diamond cubic Si [Fd-3m], Se on Si's site next to interstitial H, charge 0, C3v symmetry, local vibrational mode: the highest of 2, mainly a stretch of Si-H by PBEsol at r²SCAN's lattice -> harmonic mode frequency ω (64-site supercell, Brillouin zone sampled at one point) 1764 1/cm
amorphous SiO2 with 4.1 OH per nm², band of the rock of CH3 bonded to N (mixed with the antisymmetric deformation of CH3 bonded to N; the highest in wavenumber of 3 such; 2 modes per cell) at the reacting site before the step O-H* + O-Hf(C5H5)(NMe2)2* → (O)2Hf(C5H5)(NMe2)* + HNMe2 (earlier: HfCp(NMe2)3 binds at O-H and loses NMe2 as HNMe2), 1.5 nm² cell by DFT (PBEsol) (remark: such values missed their lab check in r2SCAN+rVV10; one small patch, and a learned potential made the glass) -> intensity-weighted centroid of the harmonic frequencies 1237 1/cm
beta-Si3N4 [P6_3/m, hexagonal], Al on the Si site next to antisite Si on the N sublattice (Al_{Si}–Si_{N}), charge +4, Cs symmetry, local vibrational mode: the highest of 3, mostly of atoms other than the defect's Al, in a phonon gap by PBEsol at r²SCAN's lattice (remark: its lab check passed, but had no case like this) -> wave number within the harmonic approximation 789 1/cm